orthorhombic Li2MnH4 in Cmmm, no. 65, (110) face
functional: r²SCAN
surface energy γ: 0.42 J m⁻²

tetragonal SrGe3 in I4/mmm, no. 139
functional: r²SCAN
bulk modulus K: 50 GPa

orthorhombic LiPrSb in Pnma, no. 62
functional: r²SCAN
ρ_calc: 5.96 g/cm3
decomposition energy (negative if stable): 9 meV per atom
total density of states (TDOS) at E_F: 0.14 per eV per atom

rhombohedral LaThCo4 in R3m, no. 160
functional: r²SCAN
volume per atom: 16.4 Å³ per atom

MgFeGaO4 in P4122
functional: r²SCAN+U
volume per atom: 10.3 Å³ per atom

GdFe4B in P6/mmm
functional: r²SCAN
heat of formation: -0.16 eV per atom

tetragonal Ti8AlC4 in I4/m, no. 87, (100) face
functional: r²SCAN
surface energy γ: 2.17 J m⁻²

cubic MgWRu2 in Fm-3m, no. 225
functional: r²SCAN
heat of formation: -0.18 eV per atom